We ran HSE06 on TaYO₄ (No. 119) and found that its calculated energy band gap is 4.09 eV. As measured, TaYO4 (phase not stated) has an optical gap of 5.0 eV (luminescence excitation spectrum).